{"formula": "rhombohedral CaPd6Al12", "sg": "#166", "xc": "r2SCAN", "formation energy [eV per atom]": -0.62}
{"formula": "triclinic La3CBr5", "sg": "#2", "xc": "r2SCAN+rVV10", "formation energy [eV per atom]": -1.89}